Computed values

1. Ni5PtAl2 [I4/mmm]: DFT-r2SCAN Poisson's ratio νH in the Hill approximation 0.288, speed of sound (longitudinal, polycrystalline) 5.991 km s⁻¹, transverse sound velocity vt of the polycrystalline aggregate 3.271 km s⁻¹, elastic Debye temperature θD 478.3 K
2. MgLaCuZn [F-43m]: MS-PBEl (remark: doubtful: it includes the strain energy of another functional's geometry) E_form -0.24 eV per atom
3. Cs2RbScF6 [Fm-3m]: rSCAN (remark: doubtful: it includes the strain energy of another functional's geometry) ΔH_mix relative to Cs3ScF6 (Fm-3m) and Rb3ScF6 (Fm-3m) -40.84 meV/atom
4. Zr5S2 [P-1], neutral antisite Zr on the S sublattice (Zr_S), 28-atom cell, S-rich: PET-MAD-S 1.6 (machine-learned potential) formation energy 6.97 eV
5. PtCu5Zn6 [Immm], (001) face, 5.7 Å film: DFT-HSE06 computed electronic band gap 0.00 eV
6. NiAu3 [C2/m], substitutional Pd on the Ni site (Pd_Ni), 1 in 8: DFT-HSE06 substitution energy E_sub -0.91 eV
7. ordered Hg0.4Zn0.6S0.8Te0.2 [Cm]: revPBE0 computed electronic band gap 1.11 eV
8. Ta7Ir6 [R-3m], substitutional W on the Ta site (W_Ta) (15-fold site), 1 in 28: r2SCAN+SOC D(E) averaged from about 0.4 eV below to about 0.4 eV above EF 0.741 states/eV per atom
9. VNi2Si3 [R3m], neutral Ni vacancy (next to 5 Si and 3 V), 24-atom cell: OFR2 D(E) averaged from about 0.4 eV below to about 0.4 eV above EF 0.514 states/eV per atom
10. Zr2Ti2VN5 [I4mm], (110) face, 4.4 Å film: DFT-r2SCAN surface energy 1.39 J/m²
11. ordered Cd0.5Hg0.25Mg0.125Zn0.125Te [P1]: PET-OMat-S+D3(BJ) (machine-learned potential) K0 40 GPa
12. PbB2Se4 [I422], (100) face, 3.7 Å film: r2SCAN+rVV10 E_vac − E_VBM 5.43 eV
13. ordered ScTa0.5Nb0.5O4 [C2], neutral vacancy on the Sc sublattice (V_Sc) (site 1 of 2), 24-atom cell: DFT-r2SCAN total magnetization of the cell 3 μB, largest on-site spin moment 0.637 μB
14. Ba2ZnO3 [C2/c], substitutional Si on the O site (Si_O) (site 1 of 4), 1 in 12: GAM (remark: doubtful: it includes the strain energy of another functional's geometry) substitution energy E_sub 5.42 eV
15. HfNiP [Pnma], (010) surface, 5.5 Å film: SevenNet-0 (machine-learned potential) surface energy 1.60 J/m²
16. TiPdTe4 [P-3m1]: HISS D(E) averaged from about 0.4 eV below to about 0.4 eV above EF 0.351 states/eV per atom
17. Al2Ga2NPAs2 [C2]: GFN1-xTB (tight binding) transverse sound velocity vt of the polycrystalline aggregate 2.921 km s⁻¹, elastic Debye temperature θD 360.7 K
18. NiCl2 [P63mc], Se substituting for Cl (site 2 of 2), 1 in 16: rVV10 substitution energy E_sub 1.72 eV
19. ordered CdSe0.5Te0.5 [P4/nmm], (100) face, 4.2 Å film: DFT-r2SCAN CBM depth below vacuum 3.99 eV
20. In5N3As2 [R-3m]: DFT-PBEsol average volume per atom 16.3 Å^3/atom
21. Sc6Te3SeS2 [C2/m], neutral antisite Sc on the Te sublattice (Sc_Te) (site 2 of 2), 36-atom cell, from the pure elements: DFT-HSE06 (remark: doubtful: it includes the strain energy of another functional's geometry) formation energy 5.06 eV
22. MgIrO4 [P2_1/c], neutral antisite Mg on the Ir sublattice (Mg_Ir), 24-atom cell: DFT-r2SCAN D(E) averaged from about 0.4 eV below to about 0.4 eV above EF 0.621 states/eV per atom
23. Al3B2As5 [Imm2], (100) face, 7.4 Å film: DFT (LDA) E_vac − E_VBM 5.37 eV
24. MgTaRuIr [F-43m], (110) face, 15.4 Å film: HISS vacuum work function 4.44 eV